DFT results

Crystal  Symmetry  System  Functional  Theoretical band gap [eV]
W2MoGe3Si3  I4mm  (110) surface, 9.2 Å thick film  HSE12s  0.00
MgCdZn2TeSe3  Pm  -  r²SCAN0  2.26
Sr2Pd4P3 (strontium palladium phosphide)  I-4m2  (100) surface, 4.2 Å thick film  r²SCAN+rVV10  0.00
CaLa2ThN4 (calcium lanthanum thorium nitride)  I4/mmm  (100) surface, 5.1 Å thick film  HLE16  1.34
RhPCl2  P3m1  -  HISS  3.59
Sr2PdAg intermetallic  P21/m  (010) surface, 9.2 Å thick film  PBEsol  0.00
Fe8Pt intermetallic  I4/mmm  (100) surface, 17.1 Å thick film  PBEsol  0.00
MgRuIrGe (magnesium ruthenium iridium germanide)  F-43m  (110) surface, 6.4 Å thick film  PBEsol  0.00